Calculated properties

| Compound | Space group | Case | Theory | V/N [Å³/atom] |
|---|---|---|---|---|
| orthorhombic AgCu2PTe4 | Ama2 | - | r²SCAN | 26.9 |
| orthorhombic Ti-Co-Al compound Ti3Co5Al4 | Pmm2 | +3% equibiaxial strain in (010) | GGA-PBEsol | 13.1 |